Simulation summary

Task: estimate the a test of r²SCAN+U's magnetic order (no splitting calculated) result for Li2CoW2O8 [P-1].
Answer: average altermagnetic spin splitting (HSE06) 0.000 eV